{"compound": "La2MgAu3Sn4", "space_group": "P-4m2", "method": "r2SCAN", "interband part of Im ε(ω) at a photon energy of 3 eV": 16, "interband part of Im ε(ω) at a photon energy of 5 eV": 6.5}
{"compound": "VCr2", "space_group": "#139", "method": "r2SCAN", "interband part of Im ε(ω) at a photon energy of 3 eV": 30, "interband part of Im ε(ω) at a photon energy of 5 eV": 9.8}
{"compound": "Ta6MoCr", "space_group": "I4/mmm", "method": "r2SCAN", "interband part of Im ε(ω) at a photon energy of 3 eV": 19, "interband part of Im ε(ω) at a photon energy of 5 eV": 15}
{"compound": "Tl3O4", "space_group": "#227", "method": "r2SCAN", "interband part of Im ε(ω) at a photon energy of 0.5 eV": 0.80, "interband part of Im ε(ω) at a photon energy of 0.75 eV": 0.13, "interband part of Im ε(ω) at a photon energy of 1 eV": 0.37, "interband part of Im ε(ω) at a photon energy of 1.25 eV": 3.9, "interband part of Im ε(ω) at a photon energy of 1.5 eV": 3.3, "interband part of Im ε(ω) at a photon energy of 2 eV": 0.80}